formula & symmetry & case & method & result \\
\hline
Si8CGe7 & Amm2 & -2% uniaxial strain along [100] & GFN1-xTB (tight binding) & volume 21.0 Å³ per atom \\
rhombohedral Al$_7$P$_3$Sb$_4$ & R3m & - & PBEsol & hole mass (harmonic mean over directions) 0.263 m_e \\
YReRh2Si2 & Cmmm & - & PET-OMat-S (machine-learned potential) & bulk modulus 181 GPa \\
rock-salt ZrN & - & +1% (001) biaxial strain & PBE & density of states within about 0.2 eV of the Fermi level 0.347 states/eV per atom; mean Fermi velocity 9.795 10⁵ m/s; energy relative to the unstrained cell 4.199 meV/atom; mean in-plane stress, positive in tension 5.605 GPa \\
hexagonal WSe$_3$ & P6/mmm & - & PET-MAD-S 1.6 (machine-learned potential) & volume 31.2 Å³ per atom \\
tetragonal LiInO$_2$ & - & - & PBEsol & lowest optical phonon at the zone centre (negative if imaginary) 125.8 cm⁻¹; mean electronic relative permittivity 4.411; long-wavelength refractive index (mean over directions) 2.100; birefringence (extraordinary less ordinary index) -0.011 \\
rhombohedral ScInN$_2$ & R$\bar{3}$m & ε_[0001] = +1.5%, uniaxial & GW (G0W0 from PBE) & calculated smallest direct gap 2.877 eV \\
monoclinic Al$_7$P$_6$As & Cm & - & PBE0 & calculated band gap 2.90 eV \\